## orthorhombic Ce2Fe3CoP4 (No. 21)
DFT-PBEsol results
E_form: -1.09 eV/atom